First-principles data

fcc Au, -1.2% uniaxial strain parallel to [110] by WC => D(E) averaged from about 0.2 eV below to about 0.2 eV above E_F 0.291 states/eV per atom, average Fermi velocity 13.24 10⁵ m/s
IrNiFe2Ag3 [Cm] by HSE12 => D(E) averaged from about 0.2 eV below to about 0.2 eV above E_F 0.258 states/eV per atom, spin polarization around the Fermi energy -19.15 %, maximum local spin moment 3.569 μB
BaLuCuAlO5 [P4mm], fixed BaLuCuFeO5 cell by r2SCAN => D(E) averaged from about 0.2 eV below to about 0.2 eV above E_F 0.085 states/eV per atom
Rh5Fe [P4/mmm] by PBEsol (remark: not the ground state) => D(E) averaged from about 0.2 eV below to about 0.2 eV above E_F 1.276 states/eV per atom, spin polarization around the Fermi energy 3.36 %, maximum local spin moment 2.417 μB
A15 Ta3Sn by AM05 => D(E) averaged from about 0.2 eV below to about 0.2 eV above E_F 1.184 states/eV per atom
CdSnS [P3m1], ε_biax = +1.2% in the (0001) plane by HSE12s => D(E) averaged from about 0.2 eV below to about 0.2 eV above E_F 0.283 states/eV per atom, average Fermi velocity 7.495 10⁵ m/s
Au2Pb5 [R-3m], external pressure of 1 GPa by r2SCAN => D(E) averaged from about 0.2 eV below to about 0.2 eV above E_F 0.507 states/eV per atom
Co3CuAl2 [P3m1], external pressure of 1.5 GPa by v2-sregTM => D(E) averaged from about 0.2 eV below to about 0.2 eV above E_F 0.645 states/eV per atom, spin polarization around the Fermi energy -35.96 %, maximum local spin moment 1.468 μB
InGa2B2Bi5 [R3m] by TASK => D(E) averaged from about 0.2 eV below to about 0.2 eV above E_F 0.140 states/eV per atom
NiPt2Ge2 [P4/mbm], at 5 GPa by r2SCAN => D(E) averaged from about 0.2 eV below to about 0.2 eV above E_F 0.206 states/eV per atom
TiCo4Ge3 [I4/mmm], ε_biax = -2.4% in the (001) plane by r2SCAN => D(E) averaged from about 0.2 eV below to about 0.2 eV above E_F 0.332 states/eV per atom, spin polarization around the Fermi energy 74.52 %, maximum local spin moment 1.044 μB
MoSn2S2Se4 [P3m1], external pressure of 3 GPa by LDA => D(E) averaged from about 0.2 eV below to about 0.2 eV above E_F 0.202 states/eV per atom